Simulation summary

compound	symmetry	system	method	result	expt.
YFeSi2	P2_1/m	ISPIN = 1	r2SCAN	calculated density 5.16 g cm⁻³; cohesive energy 5.15 eV/atom; D(EF) 0.342 per eV per atom	-
TlBa2YCu2O7	P4/mmm	-	r²SCAN+rVV10	calculated density 7.31 g cm⁻³; energy relative to the most stable decomposition products -8 meV/atom; cohesive energy 5.16 eV/atom	-
LiHg3	P6_3/mmc	-	r2SCAN	calculated density 11.76 g cm⁻³; energy relative to the most stable decomposition products 7 meV/atom; cohesive energy 0.95 eV/atom; D(EF) 0.27 per eV per atom	-
CuIn2Ge2P5	C2	-	r2SCAN	calculated density 4.57 g cm⁻³; energy relative to the most stable decomposition products 28 meV/atom; cohesive energy 3.55 eV/atom	-
hexagonal Ge2Sb2TeSe4	P-3m1	-	r²SCAN+D4	calculated density 5.93 g cm⁻³; energy relative to the most stable decomposition products 54 meV/atom	-
FeP4	P21/c	-	r2SCAN	calculated density 4.18 g cm⁻³; energy relative to the most stable decomposition products 66 meV/atom; cohesive energy 3.93 eV/atom	FeP4 (monoclinic, P21/c): density 4.13 g/cm³ (298 K, X-ray density)
KPtC6Sb2	P3m1	-	r2SCAN	calculated density 5.16 g cm⁻³; energy relative to the most stable decomposition products 54 meV/atom; cohesive energy 5.90 eV/atom; D(EF) 0.21 per eV per atom	-
NaAlBr4	I41/a	-	r2SCAN	calculated density 2.97 g cm⁻³; energy relative to the most stable decomposition products 33 meV/atom; cohesive energy 3.13 eV/atom	-
full-Heusler LuPd2Sn	-	-	r2SCAN	calculated density 11.32 g cm⁻³; energy relative to the most stable decomposition products -40 meV/atom; D(EF) 0.40 per eV per atom	-
Ca5BiSb2	I4/mcm	-	r²SCAN+rVV10	calculated density 4.42 g cm⁻³; energy relative to the most stable decomposition products 107 meV/atom; cohesive energy 3.44 eV/atom	-
Ba3Pd2Bi2S	P6_3/mmc	-	r2SCAN	calculated density 6.90 g cm⁻³; energy relative to the most stable decomposition products 16 meV/atom; cohesive energy 3.96 eV/atom; D(EF) 0.51 per eV per atom	-
YMgGa	P4/nmm	-	LDA	calculated density 4.70 g cm⁻³; D(EF) 0.63 per eV per atom	-
ordered Sr0.5Ca0.5ZrO3	P4_2mc	-	r2SCAN	calculated density 5.02 g cm⁻³; cohesive energy 6.82 eV/atom	-
LiSrP	P6_3/mmc	-	r²SCAN+rVV10	calculated density 3.16 g cm⁻³; energy relative to the most stable decomposition products -71 meV/atom; cohesive energy 3.54 eV/atom	-
ScAlCO	R-3m	-	r2SCAN	calculated density 3.57 g cm⁻³; energy relative to the most stable decomposition products 15 meV/atom	-
CsAuF6	R-3	-	r²SCAN+rVV10	calculated density 5.49 g cm⁻³; energy relative to the most stable decomposition products -154 meV/atom; cohesive energy 2.99 eV/atom	-
KBa4Zn2Al3Sb	P-6m2	-	r2SCAN	calculated density 4.41 g cm⁻³; energy relative to the most stable decomposition products 43 meV/atom; cohesive energy 2.75 eV/atom; D(EF) 0.14 per eV per atom	-
KCuO2	Cmcm	-	r2SCAN	calculated density 3.21 g cm⁻³; energy relative to the most stable decomposition products -78 meV/atom	-
Lu2Os	I4/mmm	-	r2SCAN	calculated density 12.94 g cm⁻³; energy relative to the most stable decomposition products -6 meV/atom; cohesive energy 5.94 eV/atom; D(EF) 0.38 per eV per atom	-
LiH	P63/mmc	-	r2SCAN	calculated density 0.70 g cm⁻³; energy relative to the most stable decomposition products 23 meV/atom	LiH (cubic, Fm-3m): density 0.78 g/cm³ (298 K)
CuHgSBr	Pna2_1	-	r²SCAN+rVV10	calculated density 6.64 g cm⁻³; energy relative to the most stable decomposition products 32 meV/atom; cohesive energy 2.72 eV/atom	CuHgSBr (orthorhombic): density 6.62 g/cm³ (203 K, calculated from X-ray cell)
SrCu2Be3	P6/mmm	-	r2SCAN	calculated density 4.71 g cm⁻³; cohesive energy 3.35 eV/atom; D(EF) 0.327 per eV per atom	-
AgO	C2/c	-	r²SCAN+rVV10	calculated density 7.73 g cm⁻³; energy relative to the most stable decomposition products 10 meV/atom; cohesive energy 3.19 eV/atom; D(EF) 0.46 per eV per atom	AgO (P21/c): density 7.5 g/cm³ (298 K)
YRu2Ge2	I4/mmm	-	r2SCAN	calculated density 8.21 g cm⁻³; energy relative to the most stable decomposition products -91 meV/atom; cohesive energy 5.60 eV/atom; D(EF) 0.44 per eV per atom	-
Cs2GeBr2F4	I4/mmm	-	PBEsol	calculated density 4.36 g cm⁻³	-
calcite-type ScBO3	R-3c	-	r2SCAN	calculated density 3.44 g cm⁻³; cohesive energy 7.02 eV/atom	density 3.47 g/cm³ (calcite, X-ray)
titanite-type NaTiO(PO4)	-	-	r2SCAN	calculated density 3.35 g cm⁻³; energy relative to the most stable decomposition products -17 meV/atom; cohesive energy 5.73 eV/atom	-
AgFeSe2	Pna2_1	-	r2SCAN	calculated density 5.54 g cm⁻³; cohesive energy 3.46 eV/atom	-
Sc2B3H	R-3m	-	r2SCAN	calculated density 3.52 g cm⁻³; energy relative to the most stable decomposition products 22 meV/atom; cohesive energy 5.67 eV/atom; D(EF) 0.26 per eV per atom	-
SrIr2GeAs	I4mm	-	r2SCAN	calculated density 10.29 g cm⁻³; energy relative to the most stable decomposition products 26 meV/atom; cohesive energy 5.26 eV/atom; D(EF) 0.34 per eV per atom	-
NH4VO3	Pbcm	-	r²SCAN+rVV10	calculated density 2.41 g cm⁻³; energy relative to the most stable decomposition products -12 meV/atom; cohesive energy 4.46 eV/atom	density 2.326 g/cm³ (relative density (water = 1))
LiSr2PdH6	P4/mmm	-	r2SCAN	calculated density 4.34 g cm⁻³; energy relative to the most stable decomposition products 33 meV/atom; cohesive energy 2.89 eV/atom; D(EF) 0.16 per eV per atom	-